First-principles data

formula, functional, result
CH2NH surface species on ScSi(010) with Sc and Si in the topmost layer (axis lengths c < a < b), rev-vdW-DF2, shortest bond from adsorbate C to surface Sc 2.23 Å; shortest bond from adsorbate N to surface Sc 2.01 Å; C-H bond length within the adsorbate 1.13 Å; C-N bond length within the adsorbate 1.41 Å; N-H bond length within the adsorbate 1.02 Å
cyclo-C(CH3)CH2CH2CHCH_ads at the Al/Sc-terminated Al3Sc(111) surface, rev-vdW-DF2, shortest bond from adsorbate C to surface Sc 2.44 Å; shortest bond from adsorbate C to surface Al 2.23 Å; longest C-C bond length within the adsorbate 1.56 Å